Simulation summary

formula  symmetry  case  functional  remark  result
Nb4N3  I4/mmm  interstitial Cl, under 1 bar each of HCl and H2, if no compound forms  r2SCAN+rVV10 on rescaled r2SCAN geometries  not checked against measurements  log10 of the equilibrium concentration of dissolved Cl in atoms per host atom at 100 °C -50.8; log10 of the equilibrium concentration of dissolved Cl in atoms per host atom at 400 °C -30.8; log10 of the equilibrium concentration of dissolved Cl in atoms per host atom at 800 °C -21.5
fluorinated (-111) face of monoclinic-phase HfO2 carrying 18.3 fluorine atoms per square nanometer  -  surface Hf atom (bonded to 4 F and 4 O; 2.2 Å below the adsorbate-free surface's top heavy atom) beside intact adsorbed EtCOOH, coverage 0.76 per nm²  r2SCAN ΔSCF on r2SCAN+rVV10 geometries  its lab check passed, but had no case like this; the surface is metastable, as it has a lower form; its calibration, in a metal, may not carry over; a bond of the surface opens; less sure for a transition metal in a compound  Hf 4f7/2 binding energy (referenced to the vacuum level of the adsorbate-free surface, calibrated to one measured line) 24.74 eV
the reaction MoO2I2* → MoO2I* + I* on Mo(110) precovered with 10.7 H per nm²  -  1.12 nm² cell  harmonic transition-state theory on optB88-vdW//rev-vdW-DF2  the same calculation in rev-vdW-DF2 missed its lab check on clean surfaces' barriers; it may split as it lands; may be too fast, as any rise to the separated fragments isn't counted  decadic logarithm of the forward rate coefficient in s⁻¹ at 200 °C 11.4; decadic logarithm of the forward rate coefficient in s⁻¹ at 300 °C 11.6; decadic logarithm of the forward rate coefficient in s⁻¹ at 400 °C 11.7
substitutional N on the O site in amorphous Ga-Zn-O (Ga:Zn = 1:2)  -  at an O site originally bonded to Ga at 1.77 Å, Zn at 1.90 Å, Zn at 1.96 Å  HSE06 (relaxed in HSE06)  a learned potential made the glass; not checked against measurements, and a related check on crystals missed; one site in one model  (0/+) defect level below the bottom of the conduction band 0.91 eV; (-/0) defect level below the bottom of the conduction band 0.80 eV; (-/+) defect level above the top of the valence band 1.94 eV; (0/+) defect level above the top of the valence band 1.88 eV; (-/0) defect level above the top of the valence band 1.99 eV
HfSiO4  I41/amd  N on O's site, net spin 2 μB at charge +3 and 1 μB at charge +2, in a metastable form at charge +2  r2SCAN + one-dimensional multiphonon theory with HSE06 coupling  one charge is never the lowest (negative U); the same atoms are lower as another defect; the spin is unsure; the repulsion is overstated; such values missed their lab check badly, and real capture can be far faster  direct multiphonon hole capture cross-section at room temperature, charge state +2 9.5e-23 cm²
molybdenum carbide Mo2C  Pbcn, No. 60  Si diffusion by exchange with a vacancy, on Mo's site, paired with a vacancy of Mo, axes a < c < b, rich limits set by the pure elements or spontaneous vacancies, ignoring other compounds  PBEsol on r2SCAN geometries  the same calculation in r2SCAN missed its lab check; diffusion in real samples may be far faster  Q with thermal equilibrium vacancies (Mo-rich limit) 5.27 eV; Q with thermal equilibrium vacancies (C-rich limit) 4.97 eV
indium phosphide InP  -  substitutional Ga impurity at the P site, in its lowest form at each charge  r²SCAN  the same atoms are lower as another defect; the spin is unsure  triply degenerate eigenvalue of the elastic dipole tensor (q = +1, E_F = E_v, > 0 for dilatation of the crystal) 4.9 eV
intermediate of the gas-phase ligand exchange Ir(acac)(cod) + SiH(CH3)3 → IrH(cod) + Si(CH3)3(OC(CH3)(CHC(CH3)(O)))  -  singlet, whose only reacting bonds are the old Ir-O and the new Ir-H; acac: acetylacetonate, cod: 1,5-cyclooctadiene  ωB97X-D3(BJ)  -  r(Si–O) for the bond made in the reaction 3.14 Å; MBO(Si–O) for the bond formed during the reaction 0.00
Al  Fm-3m, No. 225  random substitution of aluminum by platinum, 2.9 per 100 lattice sites, atoms at rest, averaged over directions  LDA + Kubo-Greenwood on PBEsol geometries  -  electrical resistivity in the T → 0 limit 6.6 micro-ohm cm; ratio of residual resistivity ρ_0 to defect content 2.3 μΩ cm per % of sites
gas-phase dissociative electron attachment e⁻ + WCl4(OiPr)2 → WCl3(OiPr)2⁻ + Cl  -  -  PBE0-D3(BJ)//ωB97X-D3(BJ)  not checked against measurements  thermochemical onset at 0 K 0.48 eV
In-Ga-O in the amorphous phase (In:Ga at. ratio 1:2)  -  Ga atom (neighbours O at 1.83, 1.83 and 1.84 Å; H at 1.60 Å; nearest metal Ga at 3.10 Å; 1.6 Å from the defect) at an O vacancy holding one H (charge +1; as H on metal; the missing O was bonded to 1 In and 2 Ga; nearest metals Ga at 1.7 Å, In at 2.0 Å, Ga at 2.6 Å, Ga at 3.3 Å and In at 3.4 Å)  LAK ΔSCF on r2SCAN geometries  not checked against measurements; a learned potential made the glass; without the cell's charged background, about 0.2 eV higher per unit of positive charge  core-electron binding energy shift ΔCEBE of Ga 2p from the Ga mean in the defect-free film 0.08 eV
Pd segregated to the coincidence interface between Mo(110) and Ru(0001)  -  one solute atom per 1.05 nm², matched at 15:16 surface cells, rotated by 24.7°, Ru strained by 3% and 0.9%  GGA-PBEsol  the same calculation in r2SCAN missed its lab check; an idealized interface, with no sites tried inside the Ru  Rice-Wang embrittlement energy per solute atom, signed negative for embrittlers and positive for cohesion enhancers, solute ending up on the Mo fracture surface -0.42 eV
diffusion of the interstitial N along the (211) twin boundary in C11b MoSi2  -  -  r²SCAN  not checked against measurements  segregation energy relative to the same defect in bulk MoSi2 (negative = favourable) -2.37 eV
zircon-type ZrSiO4  -  pair made of a substitutional P impurity at the Si site and a substitutional F impurity at the O site, charge -1, spin 1/2, about C1 symmetry  PBEsol on HSE06 geometries  this charge is never the stable one  N↑ − N↓ summed over all F atoms 0.05 electrons; N↑ − N↓ summed over all O atoms 0.23 electrons; N↑ − N↓ summed over all P atoms 0.05 electrons; N↑ − N↓ summed over all Si atoms 0.02 electrons; N↑ − N↓ summed over all Zr atoms 0.65 electrons
CHOH adsorbed on Ru(0001) precovered with 0.6 cymene per nm²  -  1.59 nm² cell, cymene: p-cymene  r2SCAN+rVV10//rev-vdW-DF2  the same calculation in rev-vdW-DF2 missed its lab check on clean surfaces; an adsorbed state may be short-lived  formation energy relative to CH4(g), H2O(g) and H2(g) 1.35 eV
bare anatase TiO2(101)  -  reaction SiCl4 → SiCl3* + Cl* (dissociative adsorption), 1.16 nm² cell  r2SCAN+rVV10  not checked against measurements  ΔE_ads of the pre-reaction complex (negative when bound) -0.67 eV; E_rxn of the product vs. separated reactants -1.63 eV
elementary step AlH2(hfac)* → hfac* + AlH2* over Cu(111)  -  hfac: hexafluoroacetylacetonate  harmonic transition-state theory on RPBE//rev-vdW-DF2  DFT didn't follow the whole path  log₁₀(k_−1/s⁻¹), reverse step, per site with θ = 1 for each reacting adsorbate, T = 300 °C 12.5; log10 γ at 300 °C, γ = reaction probability per gas-surface collision -19.6
P21/c-phase HfO2 with an uncompensated oxygen-vacancy concentration of 1.56% of oxygen sites  -  clamped to the polar phase's (001) plane at 0% biaxial strain, in its own lowest orientation, Hf32O63 cell  LDA  not checked against measurements  energy relative to the polar o-phase (Pca2_1) film -39.4 meV per formula unit
H-covered Ge(110)  -  neutral Se atom on Ge's site, 1.36 nm² cell  HSE06-D3(BJ)//r2SCAN+rVV10  r2SCAN+rVV10 missed its lab check; includes a rearrangement of the surface  subsurface segregation energy from layer 6 to layer 2, negative if favored -0.54 eV
NiSi  Pnma  randomly placed Ir atoms on Ni sites, 3.1 per 100 lattice sites, or 6% of the Ni sites, atoms at rest, averaged over directions  r2SCAN + Kubo-Greenwood on PBEsol geometries  over 15% unsure, as the sampled cells differ  electrical resistivity in the T → 0 limit 16.6 micro-ohm cm; ratio of residual resistivity ρ_0 to defect content 5.3 μΩ cm per % of sites
Hf atom inserted into amorphous Ni50Ta50  -  relaxed from the largest voids, mean over sites  PBEsol on r2SCAN geometries  the same calculation in r2SCAN missed its lab check; a learned potential made the glass; other atoms move most in some hops; single hops understate the barrier to diffusion  minimum single-hop barrier 1.76 eV
a shorted capacitor of polar (Pca21) Hf0.5Zr0.5O2 (001) between Mo(110) electrodes  -  8 cation planes thick, ordered alloy, bcc Mo strained to fit the film, abrupt single-domain model, polarization counted from cubic fluorite, with V in place of all the outermost cations and 1/2 O added for each outermost cation at its top interface, polarized toward the top interface  r2SCAN+rVV10  not checked against measurements  polarisation perpendicular to the film for its central atomic structure at E = 0, relative to Fm-3m fluorite 59.9 μC/cm²; ε_zz at the film center (relative to bulk at the same in-plane lattice) -0.3 %; avg. out-of-plane polar cation–anion offset (bulk) 0.29 Å
ordered Ga0.25Al0.75P  P-43m, No. 215  interstitial Ta, an ordered alloy  r2SCAN with HSE06 band edges  a lower state may be missing; spin-orbit coupling matters here, and is left out; less sure for a partly filled d or f shell  (+/2+) defect level above the top of the valence band 1.05 eV; (+/2+) defect level below the bottom of the conduction band 1.25 eV; (0/+) defect level above the top of the valence band 1.77 eV; (0/+) defect level below the bottom of the conduction band 0.53 eV
cubic In2O3  -  substitutional Mn impurity at the In site, on the In site with 6 O neighbours at a mean 2.19 Å, net spin 3 μB at charge +1 and 4 μB at charge 0, in a metastable form at charge +1  HISS  such values missed their lab check  E_em^vert (e⁻ capture, initial q = +1) 0.41 eV; Franck-Condon photoionization energy for electron release from charge 0 3.25 eV
Pb-substituted InP (F-43m, 3.12% Pb occupancy on the In site, 6.1×10²⁰ cm⁻³)  -  periodic array of neutral dopants, at the undoped r2SCAN+rVV10 lattice, no spin-orbit coupling  TASK on r2SCAN geometries  not checked against measurements  theoretical minority-spin in-gap impurity band centroid above the valence band edge 1.58 eV; theoretical offset from the valence band maximum to the lower edge of the minority-spin in-gap dopant band 1.24 eV; theoretical height of the minority-spin in-gap dopant band top above the VB edge 1.65 eV; occupancy of the minority-spin in-gap impurity band 1 %; fraction of the minority-spin in-gap impurity band localized on Pb 28 %; projection of the spin-down (minority) in-gap impurity band onto the atoms adjacent to Pb 49 %
second transition state in the aqueous cleavage of the Ti-O bond of Ti(OSiH3)2(OH)-OSiH3 (a cluster model of a silicate of Ti) by F⁻  -  3 further explicit waters, etchant at 1 mol/L, a path on which the metal first binds the new group; at this point: H transfer  B3LYP-D4/C-PCM  -  Ti-O bond distance (bond to the leaving group) 2.089 Å; magnitude of the imaginary frequency ν‡ 400 cm-1
aluminum nitride AlN  -  pair made of a substitutional Y impurity at the Al site and a substitutional Ti impurity at the Al site, charge -1, spin 1, about Cs symmetry, nucleus: Al with 4 N at 1.89 to 1.92 Å, 2.85 Å from the atom with the most spin  HSE  the isotropic part lacks core polarization  ²⁷Al isotropic hyperfine coupling constant 2.46 MHz; axial part b of the aluminum-27 hyperfine interaction (A∥ = A_iso + 2b) 0.54 MHz
Al6Re  Cmcm  0.2 at.% excess Al  PBEsol + transition-state theory with r2SCAN vibrations  the same calculation in r2SCAN missed its lab check on diffusion in compounds; a lower path may exist  activation energy for net-transport (non-tracer) diffusion of Al along the c axis at 300 °C 1.58 eV; lg D of Al parallel to c at 100 °C, mass-transport diffusivity rather than tracer diffusivity, D in cm² s⁻¹ -23.4; lg D of Al parallel to c at 300 °C, mass-transport diffusivity rather than tracer diffusivity, D in cm² s⁻¹ -16.0; lg D of Al parallel to c at 400 °C, mass-transport diffusivity rather than tracer diffusivity, D in cm² s⁻¹ -13.9
Si/Ti-terminated Ti5Si3(0001) with one Ti atom 1.1 Å below the surface replaced by Mg  -  -  RPBE on rescaled rev-vdW-DF2 geometries  the same calculation in rev-vdW-DF2 missed its lab check on pure metals  ΔE_sub (Mg from Mg(s), Ti to Ti(s)) 1.57 eV; energy change on moving the impurity to this site from an equivalent site 3.8 Å below the surface -0.04 eV
Ag at the Mo(110)/TaN(0001) coincidence interface with N-terminated WC-type TaN  -  one solute atom per 1.05 nm², matched at 15:14 surface cells, rotated by 0.4°, TaN strained by 1.4% and -0.7%  r²SCAN  not checked against measurements; an idealized interface, with no sites tried inside the TaN  minimum segregation energy over all sites, relative to a substitutional site in bulk Mo (negative if bound) -0.51 eV
Fe  Im-3m  in shear on (123) along [-1-11], other stresses relaxed  GGA-PBEsol  -  normal strain ε_n across the shear plane at γ = 1.4% 0.1 %; normal strain ε_n across the shear plane at γ = 3.5% 0.4 %; normal strain ε_n across the shear plane at γ = 7% 1.0 %; normal strain ε_n across the shear plane at γ = 10.5% 1.6 %; normal strain ε_n across the shear plane at γ = 14% 2.4 %; normal strain ε_n across the shear plane at γ = 17.5% 3.1 %
aqueous-phase [TeOCl(OH)2(H2O)]−  -  distorted square pyramidal, singlet  B3LYP-D4/C-PCM with no outer waters  -  r(Te–Cl) 2.854 Å; Te–O distance (terminal oxo) 1.849 Å; shortest tellurium–hydroxide bond length 2.009 Å; longest Te–OH bond length 2.043 Å; r(Te–O_water) 2.846 Å